Computed values

Within DFT (PBE), the (001) surface of WMo (space group Imma) (13.3 Å film) is found to have a γ_surf of 3.06 J m-2.
The (11-20) surface of pilsenite (Bi4Te3) (space group R-3m) (8.9 Å film) was studied in DFT (PBE), where its γ_surf equals 0.35 J m-2.
Within PET-OMat-S (machine-learned potential), a (111)-oriented NiTi2 surface (space group Fm-3m, No. 225) (slab thickness = 16.7 Å) is found to have a γ_surf of 1.26 J m-2.
In the lab, Ag (Fm-3m) shows a mean surface energy of 1.14 J/m². a (10-10)-oriented 4H-Ag surface (space group P6_3/mmc, No. 194) (slab thickness = 5.1 Å) was studied in DFT (PBE), where its γ_surf equals 0.75 J m-2.
Within DFT-LDA, a (100)-oriented Pd2Au3Ag surface (space group C2/m, No. 12) (slab thickness = 9.3 Å) (remark: doubtful: it includes the strain energy of another functional's geometry) is found to have a γ_surf of 1.59 J m-2.
Within DFT (PBE), a (110)-oriented CrTiCN surface (space group P4/mmm, No. 123) (slab thickness = 8.3 Å) (remark: doubtful: it includes the strain energy of another functional's geometry) is found to have a γ_surf of 1.50 J m-2.
Within DFT (PBE), a (010)-oriented M'-YTaO4 surface (slab thickness = 16.6 Å) is found to have a γ_surf of 0.58 J m-2.
Within SevenNet-l3i5 (machine-learned potential), a (0001)-oriented WSiGe surface (space group P3_212, No. 153) (slab thickness = 6.7 Å) is found to have a γ_surf of 1.28 J m-2.
As measured, Bi (phase not stated) has a mean surface energy of 0.55 J/m² (523 K). Within DFT (PBEsol), a (0001)-oriented Bi-I surface (slab thickness = 11.5 Å) (remark: doubtful: it includes the strain energy of another functional's geometry) is found to have a γ_surf of 0.28 J m-2.
Within DFT (PBE), a (010)-oriented HfTiNbN3 surface (space group Imm2, No. 44) (slab thickness = 6.5 Å) (remark: doubtful: it includes the strain energy of another functional's geometry) is found to have a γ_surf of 1.27 J m-2.
The (11-20) surface of TiAl (space group P-6m2) (8.6 Å film) was studied in PET-OMat-S (machine-learned potential), where its γ_surf equals 1.47 J m-2.
a (001)-oriented Ta2B surface (space group Pbcn, No. 60) (slab thickness = 8.4 Å) was studied in PET-OMat-S (machine-learned potential), where its γ_surf equals 2.97 J m-2.
a (11-20)-oriented CdZnS2 surface (space group R3m, No. 160) (slab thickness = 11.8 Å) was studied in DFT (PBE) (remark: doubtful: it includes the strain energy of another functional's geometry), where its γ_surf equals 0.30 J m-2.
Within DFT (PBE), a (11-20)-oriented Y2CH2 surface (space group P-3m1, No. 164) (slab thickness = 3.6 Å) (remark: doubtful: it includes the strain energy of another functional's geometry) is found to have a γ_surf of 1.20 J m-2.
a (100)-oriented GaAlSb2 surface (space group P-4m2, No. 115) (slab thickness = 15.2 Å) was studied in PBE+D3 (remark: doubtful: it includes the strain energy of another functional's geometry), where its γ_surf equals 0.67 J m-2.
As measured, Pt (Fm-3m) has a mean surface energy of 2.28 J/m² (solid at melting point). Within DFT (PBEsol), a (001)-oriented Pt surface (slab thickness = 15.6 Å) (remark: doubtful: it includes the strain energy of another functional's geometry) is found to have a γ_surf of 2.28 J m-2.